β-Ga2O3(100) slab in vacuum (6 cation layers, bulk space group C2/m), indexed on a 12.2 × 3.0 × 5.8 Å cell, 2×1 supercell, clean, 1 In substituting for Ga per 35 Å² cell in the second cation layer | PBEsol on r2SCAN+rVV10 geometries (remark: not checked against measurements) | solution energy (taking up bixbyite In2O3 and giving off β-Ga2O3) 0.284 eV per In | change in E_vac(dopant side) − E_vac(far side) due to doping -0.14 eV
free-standing (110)-cut membrane of rutile-structured TiO2 (P42/mnm) comprising 6 cationic layers, 2×1, no adsorbates, 2 In_Ti + 1 V_O / 38 Å², dopants mid-film | r2SCAN+rVV10 (remark: not checked against measurements) | solution energy (taking up bixbyite In2O3 and giving off rutile TiO2) 1.401 eV per In | absolute change on doping in the vacuum-level difference between the two faces 0.23 eV
free-standing (-111) slab of monoclinic (P21/c) Hf0.5Zr0.5O2 with 6 cation layers, Hf/Zr alternating plane by plane, clean surfaces, 2 substitutional In at Hf sites with 1 O vacancy in a 44 Å² lateral cell, dopants in the second cation layer from the surface | r2SCAN+rVV10 (remark: not checked against measurements; includes a move of the O vacancy to the surface) | In solution energy with bixbyite In2O3 as the In source and monoclinic HfO2 as the sink 0.711 eV per In | change in E_vac(dopant side) − E_vac(far side) due to doping -0.74 eV